Computed values

At the r²SCAN+rVV10 level, tetragonal Sn5Te4Se (I4/mmm) shows a density of states at the Fermi level of 0.022 per eV per atom. According to r²SCAN shifted to the HSE06 gap, rhombohedral Ba3Ir2O9 (R-3c) has a n_⊥c (λ = 589 nm) of 2.64 and an index of refraction along c at a wavelength of 589 nm of 3.07. According to r2SCAN, monoclinic Ba3UO6 (P21/c) has a shortest U–O bond length of 2.08 Å and a shortest Ba–O bond length of 2.61 Å. At the r2SCAN level, cubic Na3SbS4 shows a conduction-band density-of-states effective mass of 0.99 mₑ, an effective density of states in the conduction band at 300 K of 2.5e+19 per cm³, a splitting between the lowest and second-lowest conduction bands of 1.84 eV, a hole effective mass m_h* of 1.6 mₑ, a valence-band density-of-states effective mass of 3.1 mₑ and a N_v at 300 K of 1.3e+20 per cm³.